Computed values

ZrHf₃O₈ (No. 8) by DFT-PBEsol => CBM effective mass 3.28 m₀